DFT results

AM05 run on CoP (Pnma) finished: net magnetization = 0.00 μ_B/atom